Calculated properties

ZnSiN2 (space group R3m) (-2.4% biaxial strain in the (0001) plane, other dimensions held) was studied in DFT-PBEsol (remark: without LO-TO splitting), where its highest phonon wavenumber at q = 0 (without LO–TO splitting) equals 1042 1/cm.

As measured, AlP (F-43m) has a zone-centre TO phonon of 13.2 THz, or 440.3 cm⁻¹. B3 aluminium phosphide was studied in PET-OMAD-S (machine-learned potential) (remark: without LO-TO splitting), where its highest phonon wavenumber at q = 0 (without LO–TO splitting) equals 432 1/cm.